Computed values

We ran LDA on MoReS4 (Pm) (+3% biaxial strain in the (001) plane) (remark: doubtful: the average over energy may be far from the value at the Fermi level itself, and can even change the other way) and found that its D(E) averaged from about 0.2 eV below to about 0.2 eV above E_F is 0.548 states/eV per atom. When TiRhAl₂ (Pmc2₁) is calculated with vdW-DF-C09, the D(E) averaged from about 0.2 eV below to about 0.2 eV above E_F is 0.833 states/eV per atom. When Ag₃Cu₂NiSn₂ (Pmm2) is calculated with LDA, the D(E) averaged from about 0.2 eV below to about 0.2 eV above E_F is 0.333 states/eV per atom. When BaPbGe₂O₆ (P4/mmm) is calculated with PBEsol (remark: doubtful), the D(E) averaged from about 0.2 eV below to about 0.2 eV above E_F is 0.024 states/eV per atom. When LaBiFe₂O₆ (R32) is calculated with r²SCAN, the D(E) averaged from about 0.2 eV below to about 0.2 eV above E_F is 0.337 states/eV per atom, the spin polarisation near the Fermi level is -35.07 % and the largest atomic spin magnetic moment is 3.745 μ_B. When ScTa2V (Pmm2) is calculated with WC, the D(E) averaged from about 0.2 eV below to about 0.2 eV above E_F is 1.144 states/eV per atom and the average Fermi velocity is 2.997 10⁵ m/s. When Pt₃PdGe₂Si₂ (Pm) (+0.8% strain applied along the [001] axis) is calculated with r²SCAN, the D(E) averaged from about 0.2 eV below to about 0.2 eV above E_F is 0.240 states/eV per atom, the E_strain is 0.463 meV per atom and the stress along the uniaxial loading direction (positive for tension) is 1.301 GPa. When a 2D slab of CoNiO₄ (uniaxial strain ε_xx = +1%, x ∥ shortest lattice vector) is calculated with WC, the D(E) averaged from about 0.2 eV below to about 0.2 eV above E_F is 0.449 states/eV per atom, the spin polarisation near the Fermi level is -90.68 %, the largest atomic spin magnetic moment is 0.758 μ_B, the E_strain is 0.953 meV per atom and the uniaxial stress (tension positive) is 1.358 N/m.